Computed values

## amorphous silicon oxycarbide with 9% C and no H (modelled as Si42C10O64), one Xe atom, at one cell's bottleneck, in a ring of 9 Si and 9 O atoms, centred 2.46 Å from the nearest atom of the undisturbed glass, closest contact Xe to O 2.73 Å
rev-vdW-DF2 on r²SCAN+rVV10 geometries results
remark: not checked against measurements; the glass is a bond-switching model
bottleneck energy of the easiest permeation path through the glass, relative to the permeant in vacuum: 1.68 eV
energy barrier for diffusion along the easiest path through the glass (highest point minus lowest-energy site): 2.04 eV

## amorphous indium gallium zinc oxide with an atomic ratio of In:Ga:Zn = 1:3:2, Zn atom (bonded to 4 O at 1.95 to 2.02 Å), pristine structure from quench run 5
r2SCAN meta-GGA results
remark: such values missed their lab check; a learned potential made the glass
C_Q (e²qQ/h) of ⁶⁷Zn: 24.5 MHz
EFG tensor asymmetry: 0.44

## oxygen vacancy with incorporated sulfur near the interface between amorphous HfO2 and the amorphous InGa3Zn2O8 beneath it, 0.2 Å from interface 1 on the amorphous HfO2 side
r2SCAN meta-GGA results
remark: one site in one model; one charge is only metastable; includes a wider rearrangement of the stack; its depth differs with its charge; the same calculation in HSE06 missed its lab check
thermodynamic transition level ε(+4/+3) relative to the valence band maximum of amorphous InGa3Zn2O8: 2.93 eV

## HCl on NH-terminated TiN(111), with 1 ML NH in the next-layer N sites, not dissociated, surface concentration 1.08E14 cm-2
r²SCAN+rVV10 results
remark: not checked against measurements; an idealized termination; at best metastable, as a reacted form is lower in r2SCAN+rVV10
E_ads (negative for stable adsorption): -0.37 eV

## amorphous Ta2O5 surface bearing 4.7 OH groups per nm², HfCl4 adsorbed on a full inhibitor layer of bis(dimethylamino)dimethylsilane (bound by SiMe2(NMe2)2 + H* → SiC4H12N* + C2H7N; 3.1 per nm²), lateral cell area 1.27 nm², under 10 Pa of gas
transition-state theory on optB88-vdW//r²SCAN+rVV10 results
remark: not checked against measurements; one patch of a glass that a learned potential made; the slab has a lower form; with estimated vibrations
lg θ_eq for molecular adsorption at 250 °C, with no reactions considered: -7.8

## free-standing (-101) slab of monoclinic (P21/c) HfO2 with 8 cation layers, NH3 coverage of 1 per 35 Å² on each side
r²SCAN+rVV10 results
remark: not checked against measurements; sensitive to the arrangement of H
out-of-plane distance between metal-ion layers 7 and 8, numbered from the termination with the higher vacuum level: 1.852 Å

## polar orthorhombic (Pca21) ZrO2 with Ba on 3.12% of the cation sites and compensating vacancies on 1.56% of the O sites, clamped to the polar phase's (111) plane at +1% biaxial strain, in its own lowest orientation, one quasi-random Zr31BaO63 cell
r2SCAN meta-GGA results
remark: not checked against measurements
energy above the polar Pca2_1 film: 0.0 meV per formula unit

## two-quintuple-layer α-In2Se3 slab (tetrahedral sides adjoining the van der Waals gap) during interlayer slip from AcBbA-BcCaB to AcBbA-CaAbC, -2% equibiaxial strain, bottom-up stacking notation, uppercase anions
rev-vdW-DF2 results
remark: not checked against measurements
2D elastic coefficient C11 for an individual layer: 74.1 N/m
2D elastic coefficient C12 for an individual layer: 32.2 N/m

## intermetallic PdSn3 [Cmce], r²SCAN geometry, b < c < a setting
r2SCAN meta-GGA results
Fermi velocity averaged over the Fermi surface: 7.46 ×10⁵ m/s

## V2Al5Ge5 (vanadium aluminum germanide) [Cmcm], r²SCAN geometry, a < c < b setting
r2SCAN meta-GGA results
Fermi velocity averaged over the Fermi surface: 4.13 ×10⁵ m/s

## B2 AlNi [Pm-3m], Re_Ni defect
DFT (PBEsol) results
remark: not checked against measurements
diagonal component of the isotropic elastic dipole tensor, P_11 = P_22 = P_33 (positive for lattice expansion): 6.5 eV

## B3 AlAs, Zr_Al defect, charge state +1
r2SCAN meta-GGA results
distance of the zirconium atom from its nominal lattice position: 0.00 Å

## Gd-doped wurtzite Al0.83Sc0.17N with Gd on 4.17% of cation sites, σ = 0, single SQS configuration, Al38Sc8Gd2N48
r²SCAN+rVV10 results
average Bader charge of Al: 2.49 e
average Bader charge of Gd: 1.85 e
average Bader charge of Sc: 1.88 e
average Bader charge of N: -2.37 e

## single Co adatom on Ta(110) with Sn in a quarter of its top layer
RPBE results
remark: not checked against measurements; functionals disagree on its spin; the added element's arrangement is assumed
surface migration energy by the hopping mechanism, easiest direction: 1.210 eV
adatom–substrate atom exchange barrier: 0.596 eV

## bare W(110) versus amorphous SiO2 with 4.1 OH per nm², initial uptake of methoxo(methyl)bis(methylcyclopentadienyl)hafnium after the inhibitor trimethoxy(propyl)silane (100 Pa; a full layer wherever it stays), precursor at 10 Pa
transition-state theory on rev-vdW-DF2//r²SCAN+rVV10 (no better than guessing on published processes) results
remark: this method missed its lab check on sticking probabilities; first steps on ideal surfaces, not a film's selectivity; one patch of a glass that a learned potential made; the reference surface relaxed to a lower form; the slab has a lower form; this approach missed its lab check on selectivity
log10(R_W(110)/R_SiO2) for uptake at 150 °C: -18.5

## 2nd TS of Y-O scission in Y2O3 wet etching (etchant HCl, water solvent, cluster model Y(OH)F(H2O)-OY(OH)2(H2O)), 3 further explicit waters, etchant at 1 mol/L, its parts already together, a path on which the metal first binds the new group; at this point: Y-O breaks
B3LYP-D4/C-PCM results
Y–O distance to the leaving group: 3.221 Å
magnitude of the imaginary frequency ν‡: 102 cm⁻¹

## gaseous Ru(OH)4⁻, quartet, anion of: tetrahydroxoruthenium
ωB97M-V//ωB97X-D3(BJ) results
remark: the doublet is spin-contaminated, so the true gap may differ much
ΔE_elec (doublet − quartet): 0.52 eV

## gaseous Al(C5Me5)Me2⁺, doublet, cation of: dimethyl(pentamethylcyclopentadienyl)aluminium
ωB97X-D3(BJ) results
minimum center–ligand bond length r(Al–C): 1.943 Å
longest center-to-ligand Al–C distance: 2.378 Å
θ(C–Al–C): 121 °
smallest C-Al-C5Me5 angle: 118 degrees
largest C-Al-C5Me5 angle: 121 degrees

## gas-phase reaction SnH3I → SnH3 + I
a collision-limit estimate on ωB97M(2)//PBE0-D3(BJ) results
remark: not checked against measurements
log10 of the upper limit to the high-pressure-limit rate constant (s⁻¹) at 200 °C: -14.0
log10 of the upper limit to the high-pressure-limit rate constant (s⁻¹) at 300 °C: -8.7
log10 of the upper limit to the high-pressure-limit rate constant (s⁻¹) at 400 °C: -5.1

## aqueous [Cu(C2H8N2)(OH)], T-shaped, singlet, ligand bound by 2 amine N; ligand, in any protonation state: ethylenediamine
ωB97M-V/SMD//B3LYP-D4 with 12 explicit outer waters results
net IAO charge on the outer-sphere waters: -0.17 e

## bare, unpassivated (110) RuAl, Cl atom (in Cl3Hf; bonded to Hf; Cl-Hf 2.33 Å) of reacted HfCl4 (split into Cl3Hf (on Al and Ru) and Cl (on Al and Ru)), surface coverage 1.00 nm⁻²
PBEsol ΔSCF on r²SCAN+rVV10 geometries results
remark: not checked against measurements; other products may be lower
Cl 2p3/2 binding energy shift relative to Cl bonded to Hf in gas-phase HfCl4 (work function of the adsorbate-free surface added): -2.78 eV

## bare W(110) surface, reaction MoO2Cl2 → MoO2Cl* + Cl* at a full inhibitor layer of dichlorodimethylsilane (bound by SiMe2Cl2 → SiC2H6* + 2 Cl*; 2.0 per nm²), 1.48 nm² surface unit cell
rev-vdW-DF2//r²SCAN+rVV10 results
remark: not checked against measurements; the inhibitors move aside, over an unknown barrier
E_TS relative to the separated reactants: -2.63 eV
activation barrier from the adsorbed state: 0.05 eV
ΔE_r for forming the adsorbed products from the non-interacting reactants: -3.30 eV

## bare Nb(110) surface, etch step SF6(g) → 5 F (each on 3 Nb) + SF (on 3 Nb) (SF6 breaking its S-F bond), surface unit cell of 1.23 nm²
r²SCAN+rVV10 results
remark: not checked against measurements
activation energy from the adsorbed state: 0.03 eV
transition state energy with respect to the separated reactants: -0.20 eV
reverse barrier: 15.86 eV
overall activation barrier (maximum energy increase from any state to a subsequent one): 0.03 eV

## the aqueous reaction H2O + GeH2F(SiH3) → H2 + GeHF(OH)(SiH3), undissociated molecules at 1 mol/L in pure water, no explicit solvent
r²SCAN-D4/SMD//B3LYP-D4 results
remark: checked against only a few measurements
Δ_rG(25 °C): -26.6 kJ mol⁻¹